First-principles data

When the (0001) surface plane of rhombohedral Cs3C14 in R-3, no. 148 is calculated with r2SCAN+rVV10, the surface formation energy is 0.11 J/m².

We ran r²SCAN on the (100) surface plane of triclinic Bi3CuW3TeO16 in P1, no. 1 (on: cation) and found that its adsorption energy E_ads of H2O on a surface metal or metalloid cation is -1.32 eV, its adsorption energy E_ads of NH3 on a surface metal or metalloid cation is -1.58 eV and its adsorption energy difference (H2O minus NH3) at a metal or metalloid cation site is 0.26 eV.

When trigonal Cd2SCl2 in P-3m1, no. 164 is calculated with HSE06+D3, the calculated Eg is 3.04 eV.

When alpha-PbO2-type germanium dioxide is calculated with r2SCAN+rVV10, averaged at 300 K, the direction-averaged hole mass is 2.25 m_e.

We ran r²SCAN on rhombohedral RbScO2 in R-3m, no. 166 and found that its average surface energy of the equilibrium crystal shape is 0.48 J/m², its area fraction of the dominant facet family in the Wulff shape is 85 %, its flatness of the equilibrium crystal shape is 1, its elongation of the crystal's equilibrium form is 1.12, its sphericity of the Wulff shape is 0.85 and its E_f of a 5 nm nanoparticle is -2.870 eV atom⁻¹.

We ran r2SCAN+U on monoclinic Mg3CoV4P16O48 in P2, no. 3 and found that its volumetric mass density is 3.05 g cm⁻³ and its ΔE vs. competing phases is 9 meV per atom.

When YIn3Se6 in R3 is calculated with DD-RSH-CAM with spin-orbit coupling, the calculated Eg is 1.17 eV.

When monoclinic K2Cd3Te4 in Pm, no. 6 is calculated with r2SCAN+rVV10, the B0 is 21 GPa.

When the (20-23) surface of Na2Cd in P63/mmc is calculated with r2SCAN+rVV10, the surface formation energy is 0.23 J/m².

When rhombohedral Fe4Co3Si in R-3m, no. 166 is calculated with r²SCAN, the V/N is 11.2 Å^3/atom.

We ran r²SCAN on K2In3Sn2B4N4 in P-6m2 and found that its volumetric mass density is 3.82 g cm⁻³, its ΔE vs. competing phases is 110 meV per atom, its cohesive energy is 4.73 eV atom⁻¹ and its D(EF) is 0.24 per eV per atom.

We ran HSE06 on monoclinic magnesium aluminate (MgAl2O4) in Cm, no. 8 and found that its calculated Eg is 7.03 eV.

When orthorhombic Sc4TeSe5 in Fdd2, no. 43 is calculated with r2SCAN+rVV10, the V/N is 24.8 Å^3/atom.

We ran r2SCAN+rVV10 on Cu2WTe4 in P-42c and found that its magnetic moment per atom is 0.00 μB/atom.

We ran LDA on orthorhombic CuNbSe2 in Pnnm, no. 58 (compare: mixture) and found that its DFT-LDA atomic volume is 17.71 Å^3/atom and its formation energy in the local density approximation is -0.656 eV atom⁻¹.

When Co2GeSi in P21 is calculated with r²SCAN, the volumetric mass density is 8.06 g cm⁻³, the ΔE vs. competing phases is 70 meV per atom, the cohesive energy is 4.72 eV atom⁻¹ and the D(EF) is 0.19 per eV per atom.

When tetragonal KMgBi in P4/nmm, no. 129 is calculated with r2SCAN+rVV10, the magnetic moment per atom is 0.00 μB/atom.

We ran r²SCAN on tetragonal LiTi3O4 in I4/mmm, no. 139 (remark: the magnetic order is undecided) and found that its maximum on-site magnetic moment is 0.66 μB, its magnetization is 0.05 T and its abs(P(EF)) is 15 %.

We ran HSE06 on Tm2Hf2O7 in P1 and found that its E_f is -3.71 eV atom⁻¹.

When tetragonal BaSc4Os2SnGe in P4/nmm, no. 129 is calculated with r²SCAN, the V/N is 22.4 Å^3/atom.

When pyrochlore Pb2Gd2O7 is calculated with r²SCAN, the volumetric mass density is 9.00 g cm⁻³, the ΔE vs. competing phases is -65 meV per atom and the cohesive energy is 5.33 eV atom⁻¹.

We ran HSE06 on monoclinic MgIn14RuO24 in C2, no. 5 and found that its calculated smallest direct band-gap energy Eg,dir is 1.83 eV.

We ran r²SCAN on the (101) surface plane of orthorhombic Ti4InAlN2 in Pmmn, no. 59 and found that its work function Φ is 3.91 eV.

We ran r²SCAN on orthorhombic Hf2Si2SbAs in Pmma, no. 51 and found that its V/N is 18.8 Å^3/atom.